| formula | symmetry | method | result |
|---|---|---|---|
| tetragonal Rb$_3$NiO$_2$ | P4$_2$/mnm | r2SCAN+rVV10 | elastic stiffness C11 63.1 GPa; elastic stiffness C12 37.6 GPa; elastic stiffness C13 20.2 GPa; elastic stiffness C33 35.9 GPa; elastic stiffness C44 7.8 GPa; elastic stiffness C66 27.3 GPa |
| orthorhombic Sc$_5$MgCu$_6$ | Immm | r2SCAN | elastic stiffness C44 49.3 GPa; elastic stiffness C55 32.0 GPa; elastic stiffness C66 49.2 GPa |
| monoclinic BiAuOS | C2/m | r2SCAN | elastic stiffness C44 45.3 GPa; elastic stiffness C55 18.3 GPa; elastic stiffness C66 23.1 GPa; elastic stiffness C15 21.6 GPa; elastic stiffness C25 15.4 GPa; elastic stiffness C35 12.0 GPa |
| SrLaAu | Cmcm | r2SCAN | elastic stiffness C11 53.7 GPa; elastic stiffness C12 31.2 GPa; elastic stiffness C13 19.8 GPa; elastic stiffness C22 43.8 GPa; elastic stiffness C23 19.8 GPa; elastic stiffness C33 47.3 GPa |
| tetragonal Fe$_6$Co | I4/mmm | r2SCAN | elastic stiffness C11 250 GPa; elastic stiffness C12 159 GPa; elastic stiffness C13 151 GPa; elastic stiffness C33 230 GPa; elastic stiffness C44 112 GPa; elastic stiffness C66 113 GPa |
| C24H14O4 | P-1 | r2SCAN+rVV10 | elastic stiffness C24 -1.8 GPa; elastic stiffness C25 0.6 GPa; elastic stiffness C26 9.3 GPa; elastic stiffness C34 1.7 GPa; elastic stiffness C35 5.3 GPa; elastic stiffness C36 -0.6 GPa |
| tetragonal Mg$_4$Ga$_2$N | I4$_1$/amd | r2SCAN | elastic stiffness C11 157 GPa; elastic stiffness C12 33.6 GPa; elastic stiffness C13 40.5 GPa; elastic stiffness C33 125 GPa; elastic stiffness C44 70.5 GPa; elastic stiffness C66 65.1 GPa |
| tetragonal Sr$_2$RuRhSi$_2$ | P$\bar{4}$m2 | r2SCAN | elastic stiffness C11 148 GPa; elastic stiffness C12 43.4 GPa; elastic stiffness C13 15.0 GPa; elastic stiffness C33 24.8 GPa; elastic stiffness C44 21.0 GPa; elastic stiffness C66 73.4 GPa |
| Ca2Au4Ga3Sn | P-4m2 | r2SCAN | elastic stiffness C11 108 GPa; elastic stiffness C12 45.6 GPa; elastic stiffness C13 79.6 GPa; elastic stiffness C33 116 GPa; elastic stiffness C44 19.3 GPa; elastic stiffness C66 17.4 GPa |
| triclinic CrTa$_2$F$_{12}$ | P$\bar{1}$ | r2SCAN+U+rVV10 | elastic stiffness C11 31.4 GPa; elastic stiffness C12 10.9 GPa; elastic stiffness C13 13.7 GPa; elastic stiffness C22 57.5 GPa; elastic stiffness C23 16.4 GPa; elastic stiffness C33 36.1 GPa |
| Mn2FePt9 | P4/mmm | r2SCAN | elastic stiffness C11 323 GPa; elastic stiffness C12 194 GPa; elastic stiffness C13 190 GPa; elastic stiffness C33 322 GPa; elastic stiffness C44 117 GPa; elastic stiffness C66 118 GPa |
| orthorhombic FePt$_3$ | Cmmm | r2SCAN | elastic stiffness C44 107 GPa; elastic stiffness C55 62.6 GPa; elastic stiffness C66 112 GPa |